Compound, Space group, Method, Result
PtIrSr2N, P4/mmm, r²SCAN, Ir quadrupolar coupling constant CQ (absolute value) 1245 MHz; highest-frequency Ir NQR line 623 MHz
OsCdAc2O8, P-1, r²SCAN, Os quadrupolar coupling constant CQ (absolute value) 210 MHz; highest-frequency Os NQR line 115 MHz
AlIr2La2, Immm, r²SCAN, Ir quadrupolar coupling constant CQ (absolute value) 639 MHz; highest-frequency Ir NQR line 356 MHz
IrNi2Te6, P-31m, r2SCAN+rVV10, Ir quadrupolar coupling constant CQ (absolute value) 173 MHz; highest-frequency Ir NQR line 86.3 MHz
AuBa2F6, Cmce, r²SCAN, Au quadrupolar coupling constant CQ (absolute value) 77.2 MHz; highest-frequency Au NQR line 40.7 MHz
SnHgBaS4, Ama2, r2SCAN+rVV10, Hg quadrupolar coupling constant CQ (absolute value) 276 MHz; highest-frequency Hg NQR line 151 MHz
Sc3IrAl3Ge2, P-62m, r²SCAN, Ir quadrupolar coupling constant CQ (absolute value) 29.5 MHz; highest-frequency Ir NQR line 14.8 MHz
Au3KS2, P-3m1, r2SCAN+rVV10, Au quadrupolar coupling constant CQ (absolute value) 550 MHz; highest-frequency Au NQR line 276 MHz
Sr2IrInN, P4/mmm, r²SCAN, Ir quadrupolar coupling constant CQ (absolute value) 955 MHz; highest-frequency Ir NQR line 478 MHz
FeBaRbH6, F-43m, r²SCAN, H quadrupolar coupling constant CQ (absolute value) 0.059 MHz; highest-frequency H NQR line 0.045 MHz
ErIr3B2, P6/mmm, r²SCAN, B quadrupolar coupling constant CQ (absolute value) 0.325 MHz; highest-frequency B NQR line 0.162 MHz
6H perovskite Os2Ba3NaO9, -, r²SCAN, Os quadrupolar coupling constant CQ (absolute value) 112 MHz; highest-frequency Os NQR line 55.9 MHz
OsRb2Cl4F2, I4/mmm, r2SCAN+rVV10, Os quadrupolar coupling constant CQ (absolute value) 482 MHz; highest-frequency Os NQR line 241 MHz
IrNbGe, Pnma, r²SCAN, Ir quadrupolar coupling constant CQ (absolute value) 50.6 MHz; highest-frequency Ir NQR line 27.1 MHz
RbHgO3C3N3, Pnma, r²SCAN, Hg quadrupolar coupling constant CQ (absolute value) 466 MHz; highest-frequency Hg NQR line 236 MHz
Ca5Ga2As, I4/mcm, r²SCAN, As quadrupolar coupling constant CQ (absolute value) 6.37 MHz; highest-frequency As NQR line 3.61 MHz